Crystal  System  Theory  Remark  Energy to remove a neutral Cl atom to infinity without relaxation [eV]
initially bare Si(100), with buckled dimers (p(2×2)), then modified (added HCl: 3.4 per nm²)  recoil ejection of Cl from the surface, kick along the outward normal to the Cl atom, which has 1 Cl-Si bond to the surface and is outermost, 1.18 nm² cell at 0 K  HSE06 on r2SCAN geometries  the same calculation in r2SCAN missed its lab check on differences between elements' cohesive energies  4.13